Computed values

BEEF-vdW run on InAlScTe₄ in Imma (remark: doubtful: it includes the strain energy of another functional's geometry) finished: energy of mixing from ScIn2Te4 and ScAl2Te4 in the Imma structure = -0.322 meV/atom